Task: estimate the PBEsol result for Li2TlBiBr6 (R-3).
Answer: static permittivity 13

Q: What does PBEsol give for ordered BaZn₁.₅Cd₀.₅O₃ (C2) (remark: doubtful)?
A: The static permittivity is 32.

Task: estimate the r²SCAN+D3(BJ)-ATM result for TaCs₂OF₅ (I4mm).
Answer: static permittivity 6

Task: estimate the PBEsol result for AlLiSe₂ (I-42d).
Answer: static permittivity 7

Q: What does r2SCAN give for AuBa₂P (Fm-3m) (ε_biax = +1.5% in the (111) plane)?
A: The static permittivity is 34.

Q: What does PBEsol give for Zn₂BeSeTe₂ (Imm2)?
A: The static permittivity is 11.

Task: estimate the PBEsol result for Ga₄InAlP₂As₄ (C222) (remark: doubtful).
Answer: static permittivity 14

Task: estimate the PBEsol result for CuLaS₂ (P3m1) (pressure: 1 GPa).
Answer: static permittivity 15

Q: What does PBEsol give for BiBaAsB₂O₇ (R3)?
A: The static permittivity is 16.

Q: What does PBEsol give for KNa2SbS2Se2 (Fmm2)?
A: The static permittivity is 10.

When unstrained CdS (P63mc) is measured, the static permittivity is 9.3.
Q: What does r2SCAN give for hexagonal CdS (uniaxially strained by -1% along [0001])?
A: The static permittivity is 9.

Task: estimate the PBEsol result for ordered Mg₀.₅Cd₀.₅Se₀.₅Te₀.₅ (I2₁2₁2₁) (remark: doubtful).
Answer: static permittivity 9